Computed values

| Crystal | Space group | Case | Method | Remark | Total spin moment per cell [Bohr magnetons] | Largest single-site spin moment (m_max) [Bohr magnetons] |
|---|---|---|---|---|---|---|
| WMo3S6Te2 | Pm | Fe substituting for Mo (site 1 of 3), 1 in 6 | DFT-LDA | - | 2 | 1.864 |
| trigonal ordered Ga0.5Al0.5As | P3m1, trigonal | neutral As vacancy (site 2 of 6), 36-atom simulation cell | DFT-LDA | doubtful | 0.231 | 0.047 |